Simulation summary

r2SCAN run on Al₂InN₃ (Cmc2₁) finished: volume = 12 Å³ per atom
rev-vdW-DF2 run on Pd₂S₃ (Pmmn) finished: net moment = 0.0 μB per atom
the RPA on formation and cohesion (on r²SCAN's orbitals) run on AlZn₂Ta (P4/mmm) finished: cohesive energy by the RPA = 3.56 eV per atom, formation energy by the RPA = -0.19 eV per atom
r2SCAN run on OsMn (210) surface (Pm3̄m) finished: surface energy = 3.0 J/m²
G0W0@HSE06 with spin-orbit coupling run on ordered In₀.₅Ga₀.₅N (I4̄2d) finished: inversion energy by G0W0 (negative if inverted) = 1.91 eV, margin of the class by G0W0 = 1.91 eV
HSE06 run on MnYCsSe₃ (Cmcm) finished: calculated band gap = 3.0 eV
r2SCAN run on Mo₂ScO₆ (P2₁/c) finished: bulk modulus = 225 GPa
r²SCAN+rVV10 run on Th3Sn2N2 (C2/m), (111) surface finished: work function = 3.6 eV